Calculated properties

ZnAg2F8 in P21/c by r²SCAN → electron Fröhlich parameter αe 3.49, conduction-band polaron binding energy 129 meV, averaged LO-phonon energy ELO 36 meV
SrBi6O20P4 in P-1, absolute temperature 300 K by r²SCAN → cubic anharmonicity of the forces at classical thermal amplitudes as a percentage of the harmonic term 13, percentage contribution of four-phonon processes to the scattering of heat-carrying phonons 15, 100 × κC/(κP + κC) 36
Cr4FeCuS8 in F-43m by r²SCAN → αV/3 at 1000 K 9.3 ×10⁻⁶ K⁻¹, αV/3 at 1300 K 9.3 ×10⁻⁶ K⁻¹
zinc monoxide in P3m1 by r²SCAN → rms thermal displacement of Zn atoms parallel to c at 298 K 0.090 Å, square root of the mean-square displacement (MSD) of Zn along an axis normal to c at 298 K 0.088 Å, rms thermal displacement of O atoms parallel to c at 298 K 0.087 Å, square root of the mean-square displacement (MSD) of O along an axis normal to c at 298 K 0.085 Å
Zr3Tl2OF12 in R-3m by HSE → high-frequency dielectric constant ε∞ 2.82, refractive index 1.68, refractive index anisotropy (Δn) 0.003, reflectivity below the band gap 0.064, electronic polarisability 23.3 Å³ per formula unit
RhBi2 in P-1, holes by r2SCAN+SOC (remark: The undoped crystal's own electrons and holes change the coefficient by 10 μV/K or more up to 10²¹ per cm³ at 300 K, up to 10²¹ at 600 K and up to 10²¹ at 900 K, and the second set's often at heavier doping and lower temperature too. Those values hang on the overlap, and on giving electrons and holes the same relaxation time. HSE06 gives these bands no gap) → Seebeck coefficient α for a doping density of 1e+18/cm³ at 600 K 4 μV/K, Seebeck coefficient α for a doping density of 1e+19/cm³ at 600 K 5 μV/K, Seebeck coefficient α for a doping density of 1e+20/cm³ at 600 K 8 μV/K, Seebeck coefficient α for a doping density of 1e+21/cm³ at 600 K 31 μV/K
BaFe2O7B2 in R32 by r2SCAN+U and HSE06 → high-frequency dielectric constant ε∞ 2.88, ε_ionic 4.02, refractive index 1.70, refractive index anisotropy (Δn) 0.060, reflectivity below the band gap 0.067, electronic polarisability 17.9 Å³ per formula unit
In6Ba4O13 in Iba2 by r²SCAN → dω/dP of the highest-frequency phonon 10.4 cm-1/GPa, Gruneisen parameter of the highest phonon mode 1.63, lowest mode Grüneisen constant from 50 cm-1 upwards 0.2, bulk modulus 114 GPa